An I atom (bonded to Hf, and to Hf of the surface) of intact adsorbed HfI4 on fluorinated m-HfO2(-111) slab with 18.3 F atoms per nm² of surface (adsorbed at a surface density of 0.76 × 10¹⁴ per cm²) was studied in r²SCAN ΔSCF on r²SCAN+rVV10 geometries (remark: its lab check passed, but had no case like this; the surface is metastable, as it has a lower form; at best metastable, as a reacted form is lower; a bond of the surface opens), where its I 3d5/2 binding energy (referenced to the vacuum level of the adsorbate-free surface, calibrated to one measured line) equals 625.44 eV.

Within LAK with a full core hole on r²SCAN geometries, an O atom (neighbours Zn at 1.91 Å (which has 4 O), Zn at 1.97 Å (4 O), In at 2.02 Å (6 O)) in amorphous InGaZnO4 cooled from the melt at 3 K/ps (defect-free, quenched sample 2, rearranged to a lower-energy structure, broadened by 1 eV, energy axis aligned to the experimental ZnO peak) (remark: such values missed their lab check; a learned potential made the glass) is found to have an energy position of peak 5 of 5 in the O K-edge X-ray absorption near-edge structure of 546.9 eV.

DB_Si (Si2O back-bond configuration) with added S near the HfO2/Si(001) interface (at a depth of 0.5 Å in Si, measured from interface 1 between its upper (001) face and HfO2) was studied in DFT-HSE06 (remark: one site in one model; the site was built around H, so may be tight; a lower structure may be missing; the passivant also bonds to other atoms; not checked against measurements), where its binding energy of S relative to a free S atom (positive if bound), charge state 0 before and after binding equals 3.82 eV, its binding energy of S relative to a free S atom (positive if bound), charge state -1 before and after binding equals 4.68 eV, its E_b vs. free S atom (E_F at Si midgap, positive if bound) equals 4.22 eV and its BE relative to gas-phase atomic S (E_C − E_F = 0 in Si, positive = favorable binding) equals 4.68 eV.

TaCl5 on a GaN(0001) slab with NH2 on three out of four top Ga atoms and NH3 on the others (molecular adsorption, coverage 0.95 nm⁻²) was studied in rev-vdW-DF2//r²SCAN+rVV10 (remark: not checked against measurements; the slab has an unscreened polarization field), where its E_ads (negative for stable adsorption) equals -0.50 eV.

Within r²SCAN on HSE06 geometries, interstitial Ag in β-Si3N4 in P63/m (charge 0, spin 1/2, about C3h symmetry, nucleus: N with 3 Si at 1.73 to 1.74 Å, 5.98 Å from the atom with the most spin, mean of 6 alike) is found to have a ¹⁴N nuclear quadrupole coupling constant of -2.30 MHz and a Voronoi spin population of the atom of 0.002 electrons.

Within rev-vdW-DF2, the band of the skeletal bend at CH bonded to two C and Ru (mixed with the antisymmetric Ru-C stretch of CH bonded to two C and Ru; 4 modes per cell) at the reacting site after the step RuCp2 → Ru(C5H5)* + C5H5* on Ru(0001) with 0.25 ML of O in hcp hollows, (2×2) (1.0 nm² per periodic cell) (remark: such values missed their lab check in r2SCAN+rVV10; another conformer than in r2SCAN+rVV10; the product may have lower forms) is found to have an intensity-weighted harmonic frequency ΣI_iω_i/ΣI_i of 579 cm⁻¹.

H_i defect in amorphous In-Ge oxide, cation ratio In:Ge = 5:1 (E_F at CBM, ½H2 as reference state, 155-atom structure no. 2) was studied in HSE06 (relaxed in HSE06) (remark: a learned potential made the glass; not checked against measurements), where its lowest formation energy over sites at charge -1, considering only hydride configurations at -1 equals 1.13 eV.

Within PBEsol at r²SCAN's lattice, Mg on Si's site in 4H-SiC in P63mc (4H polytype, charge +1, C3v symmetry, local vibrational mode: the highest of 3, mostly of atoms other than the defect's Mg, 2-fold degenerate, in a phonon gap) (remark: its lab check passed, but had no case like this) is found to have a harm. freq. of 651 cm⁻¹.

Within HSE06 at r²SCAN's lattice, a Si_As-O_As pair in zinc-blende gallium monoarsenide (charge 0, Cs symmetry, local vibrational mode: the 3rd highest of 6) is found to have a harmonic mode frequency ω (64-site supercell, Brillouin zone sampled at one point) of 401 cm⁻¹.

AlN in the NaCl (B1) structure containing 16.7% calcium and 16.7% tin on the metal sites (zero stress, one Al32Ca8Sn8N48 special quasirandom structure (SQS)) was studied in r²SCAN+rVV10, where its CN_eff(N) equals 5.0 and its mean interatomic distance from N to its bonded neighbors equals 2.089 Å.

Within DFT-PBEsol, the close-packed steps, alternately of type A and type B, between (0001) terraces of cobalt metal in P6_3/mmc (unreconstructed monolayer-high steps modeled by a (0 1 -1 10) vicinal slab with 10.6 Å terraces, mean value for the two steps that alternate) is found to have a relaxation-induced lowering of the step energy E_step per repeat unit along the edge of 40 meV, an additional missing neighbours per period along the step compared with the terraces (within 2.92 Å) of 2, a unit cell length along the step edge of 2.45 Å and a step height h of 1.98 Å.

An In atom (bonded to 6 O; 3.49 Å from the defect) at interstitial H (charge -1; as a hydroxyl; nearest metals In at 2.6 Å, In at 2.6 Å, In at 2.8 Å, In at 2.9 Å and Zn at 2.9 Å) in amorphous In-Ga-Zn oxide (In:Ga:Zn = 10:1:1) was studied in LAK on r²SCAN geometries (remark: such values missed their lab check, which had only other elements; a learned potential made the glass; metals trap two of the electrons, and in HSE06 such forms are almost never as stable as charge +1; includes a lasting rearrangement of the glass; the sign means little, as η is near 1), where its ¹¹⁵In C_Q equals -138 MHz.

Within DFT-r2SCAN, Ir on Al's site in PtAl2 in Fm-3m (rich limits set by the pure elements or spontaneous vacancies, ignoring other compounds) (remark: not checked against measurements) is found to have a heat of solution of bulk iridium at the Pt-rich limit of 0.27 eV and a heat of solution of bulk iridium at the Al-rich limit of 1.72 eV.

interstitial chlorine near the interface between amorphous Al2O3 and the underlying amorphous InGa3Zn2O8 (1.3 Å into amorphous InGa3Zn2O8 from interface 2, bonded to 1 Ga + 1 In + 1 Zn at charge +1 and to 1 Ga + 1 Zn at charge -1) was studied in TASK (remark: one site in one model; includes a wider rearrangement of the stack; involves a charge at which the stack's own anions bond to each other; the defect moves or rebonds away from this site; not converged with the cell's size; the same calculation in HSE06 missed its lab check), where its disproportionation energy U_eff for 2 D^q → D^(q+1) + D^(q−1), q = 0 equals -0.97 eV.

An O atom (bonded to 1 Si at 1.59 Å and 1 Hf at 2.03 Å with an angle of 119°; 2.6 Å from the defect's centre; 1.1 Å into the amorphous SiO2 from the interface) at an O vacancy with added N (charge +1; 0.6 Å into the orthorhombic Hf0.5Zr0.5O2 from the interface) in a stack of orthorhombic Hf0.5Zr0.5O2(100) film on an amorphous SiO2 substrate was studied in HSE06 ΔSCF (remark: atoms' shifts narrowly missed their lab check; one small model of the interface; the alloy is an ordered stand-in; includes a wider rearrangement of the stack; includes this model's interface dipole), where its chemical shift of the O 1s line relative to its mean in defect-free orthorhombic Hf0.5Zr0.5O2 equals 0.30 eV.

Within HSE06 ΔSCF, an N atom (bonded to 2 Al at 1.88 to 1.97 Å, 1 Si at 1.93 Å and 1 Ga at 2.12 Å; 3.3 Å from the defect's centre; 0.4 Å into the Al0.25Ga0.75N from the interface at the N face (000-1) of Al0.25Ga0.75N) at an N vacancy (charge +1; 3.3 Å into the Al0.25Ga0.75N from the interface at the N face (000-1) of Al0.25Ga0.75N) in a stack of Si3N4/Al0.25Ga0.75N structure with polar interfaces (remark: atoms' shifts narrowly missed their lab check; one small model of the interface) is found to have a ΔBE(N 1s) vs. the interior average of defect-free Al0.25Ga0.75N of 1.04 eV.

Within LAK on r²SCAN geometries, a Ga atom (neighbours O at 1.90, 1.93, 1.94 and 2.06 Å; H at 1.57 Å; nearest metal Ga at 3.04 Å; 1.57 Å from the defect) at an O vacancy holding one H (charge -1; as H on metal; the missing O was bonded to 1 In and 2 Ga; nearest metals In at 1.5 Å, Ga at 2.1 Å, Ga at 2.1 Å, In at 3.2 Å and Ga at 3.4 Å) in amorphous In-Ga oxide (In:Ga = 2:1) (remark: such values missed their lab check; a learned potential made the glass; the structure isn't a minimum in HSE06; it may ionize in a larger cell; metals trap two of the electrons, and in HSE06 such forms are almost never as stable as charge +1) is found to have a ⁷¹Ga quadrupole coupling C_Q (eQV_zz/h) of -14.9 MHz and an electric field gradient asymmetry parameter of 0.36.

Within PBEsol on HSE06 geometries, Rh_In in bixbyite diindium trioxide (charge +1, spin 1/2, on the In site with 6 O at a mean 2.18 Å, about Ci symmetry, nucleus: O with 1 Rh at 1.99 Å and 3 In at 2.22 to 2.29 Å, 1.99 Å from the atom with the most spin, mean of 2 alike) is found to have an isotropic hyperfine parameter a for ¹⁷O of -3.32 MHz, an anisotropic ¹⁷O hyperfine coupling constant b (A∥ = a + 2b) of -12.5 MHz, an eQV_zz/h at the ¹⁷O nucleus of -3.65 MHz and a Voronoi spin population of the atom of 0.079 electrons.

A Zr_Si-N_O pair in alpha-quartz silicon(IV) oxide in P3_221 (charge +2, spin 1/2, about C1 symmetry, nucleus: Zr with 6 O at 1.87 to 2.89 Å and 1 N at 2.17 Å, part of the defect, 2.17 Å from the atom with the most spin) was studied in DFT-HSE06 (remark: the isotropic part is numerically unsure by about 3 MHz; the isotropic part lacks core polarization), where its isotropic component of the ⁹¹Zr hyperfine tensor equals 17.1 MHz.

*SiHF2 → *SiHF + *F on the Si/Ti-terminated Ti5Si3(0001) facet was studied in rev-vdW-DF2 (remark: this method missed its lab check; the program warned about an electronic state; the barrier may be too low, as DFT didn't follow the whole path), where its forward barrier E_a,fwd, referenced to the adsorbed reactant equals 0.41 eV.

Within ωB97M-V//ωB97X-D3(BJ), the pre-reactive complex for gas-phase ligand exchange between TaH2F3 and SiH4 to form TaH3F2 and SiH3F (singlet state) (remark: not checked against measurements) is found to have an enthalpy change from the free reactants at 298 K of -28.5 kJ/mol.

Within ωB97M-V/SMD//B3LYP-D4, the Hf(OSiH3)2(OH)-OSiH3 + HF2⁻ reaction in water (Hf–O bond breaking, Hf silicate cluster model) (3 additional explicit H₂O, etchant at 1 mol L⁻¹, path starting with binding of the new group at the metal center) (remark: this method missed its lab check; the metal has fewer neighbors than in many solids, so may react far more easily than its film; the metal may hold too few waters; ωB97M-V's barriers on metals are below measured ones; forms with a further bridge, which can be much lower, were left out) is found to have a ΔE‡_elec(gas) contribution to ΔG‡ (25 °C) of 46.6 kJ/mol, a continuum solvation contribution to the Gibbs energy of activation at 25 °C of 23.1 kJ/mol, a vibrational zero-point term in the activation Gibbs energy at T = 25 °C of -5.6 kJ/mol, a ΔH_therm contribution to ΔG‡(25 °C) of -0.3 kJ/mol and an entropic barrier −TΔS‡ at 25 °C of 0.2 kJ/mol.

Within r²SCAN on PBEsol geometries, randomly distributed Ga_Si substitutional defects in cobalt disilicide in Fm-3m (4% of Si sites, equivalent to 2.9 per 100 total lattice sites) is found to have a density of states at the Fermi level of 0.35 states/(eV atom).

In_Zr in hafnium zirconate in Cmmm was studied in DFT-HSE06 (remark: the host's gap may be too narrow; not checked against measurements), where its (1-/1+) defect level above the top of the valence band equals 0.52 eV and its (1-/1+) defect level below the bottom of the conduction band equals 4.84 eV.

the aqueous cleavage of the Si-Ge bond of SiH2(GeH3)-GeH3 (a cluster model of SiGe) by F⁻ (2 further explicit waters, etchant at 1 mol/L, associative path) was studied in ωB97M-V/SMD//B3LYP-D4 (remark: this method missed its lab check; the change with temperature is unreliable; ωB97M-V's barriers for Ge and SiGe are far above those from measured etch rates), where its largest free energy barrier at 80 °C measured from the reactants or any preceding minimum equals 72.2 kJ/mol and its decadic logarithm of the Eyring–Polanyi rate per bond in s⁻¹ at 80 °C with etchant at 1 mol dm⁻³ equals 2.2.

An O atom (bonded to 2 In and 1 Zn; 2.76 Å from the defect) at an O vacancy holding two H (charge +2; as one H on metal and a hydroxyl; the missing O was bonded to 1 In, 1 Ga and 1 Zn; nearest metals Ga at 1.7 Å, In at 2.3 Å, Zn at 2.4 Å, In at 3.3 Å and Zn at 3.4 Å) in amorphous 2:1:2 indium-gallium-zinc oxide was studied in LAK on r²SCAN geometries (remark: such values missed their lab check; a learned potential made the glass), where its ¹⁷O C_Q equals 4.86 MHz.

A Na_Mg-B_Mg pair in B1 magnesium monoxide (most stable geometry for each charge state) was studied in DD-r²SCAN (remark: not checked against measurements), where its lowest eigenvalue of the elastic dipole tensor in charge state 0 (positive for lattice expansion) equals 2.4 eV, its intermediate principal elastic dipole component, charge 0 (sign convention: positive = expansive) equals 5.7 eV and its largest principal value of the elastic dipole tensor in charge state 0 (positive for lattice expansion) equals 11.8 eV.

defect complex V_O + 2 H near the heterointerface of an amorphous Al2O3 film on amorphous SiO2 (5.2 Å into the a-Al2O3 from interface 1) was studied in DFT-r2SCAN (remark: one site in one model; the passivant doesn't stay bonded at the defect; includes a wider rearrangement of the stack; an unsure charge correction; the same calculation in HSE06 missed its lab check), where its defect level (+4/+2) above E_V of a-Al2O3 equals 1.30 eV.

Within RPBE, an isolated V adatom on Ni(100) (remark: functionals disagree on its spin) is found to have a minimum adatom–Ni distance at the TS of the lowest-barrier hop of 2.17 Å, a h_TS of the easiest hop (zero at the clean surface's outermost atom) of 1.59 Å, an atoms-in-molecules (AIM) charge at the saddle point of the minimum-barrier hop of 0.74 e and a size of the adatom's Hirshfeld spin moment at the activated state of the easiest hop of 2.50 μB.

Within RPBE-D3(0) on r²SCAN+rVV10 geometries, single H atom on free-standing 1H-MoS2 (monolayer), two S vacancies, one per face, at the shortest possible distance (remark: barely checked against measurements) is found to have an E_ads at the preferred site (vs. isolated atom, > 0 if bound) of 2.58 eV, a deepest-site energy with respect to half a H2 molecule of -0.30 eV and a lowest-energy-site energy relative to adsorption on the pristine layer of -1.89 eV.

the reactant complex of the gas-phase ligand exchange Mo((CH3)3CN)2Cl2 + SiH3N(CH3)2 → Mo((CH3)3CN)2(N(CH3)2)Cl + SiH3Cl (singlet) was studied in r²SCAN-D4//ωB97X-D3(BJ) (remark: not checked against measurements), where its enthalpy change from the free reactants at 298 K equals -40.2 kJ/mol.

diffusion of the interstitial H along the coincidence interface of Si-terminated CoSi2(111) with Si-terminated 3C-SiC(111) (domain-matched at 9:13 surface unit cells, 13.9° twist, SiC carrying strains of 1.5% and 1.5%) was studied in DFT-r2SCAN (remark: this method missed its lab check; an idealized interface), where its segregation energy relative to the same defect in bulk CoSi2 (negative = favourable) equals -1.14 eV.